First-principles data

r²SCAN+rVV10 run on ordered Ge0.75Si0.25 in P3m1 finished: volume = 22.0 A^3/atom
PBEsol run on HfTi5N6 in P-6m2 finished: volume = 9.7 A^3/atom
PBE run on Bi2Te3, 2D form, +1% in-plane biaxial strain finished: CBM depth below vacuum = 4.64 eV
PET-MAD-S 1.6 (machine-learned potential) run on Ga3As2Sb in I-4m2 finished: VRH shear modulus G = 37.21 GPa, Young's modulus E in the Hill approximation = 92.01 GPa, stiffness matrix element C11 = 114.0 GPa, stiffness matrix element C12 = 19.70 GPa, stiffness matrix element C13 = 40.80 GPa, stiffness matrix element C33 = 92.89 GPa